Calculated properties

At the r²SCAN+rVV10 level, CsSe4S5 (space group P-1) shows a modulus of rigidity of 4 GPa and a Young's modulus E of 12 GPa.
According to r²SCAN+rVV10, the (3 2 1) face of Fe3Pt (space group Pm-3n) has a surface energy γ of 2.61 J/m².
According to DFT-r2SCAN, La6Nd4Ir23 (space group C2/m) has an E_f of -0.67 eV atom⁻¹.
At the r²SCAN+rVV10 level, tantalum carbosulfide (space group P321) shows a ρ_calc of 8.92 g/cm^3, an energy relative to the most stable decomposition products of 9 meV per atom, a cohesive energy per atom of 7.20 eV atom⁻¹ and a DOS at EF of 0.03 per eV per atom.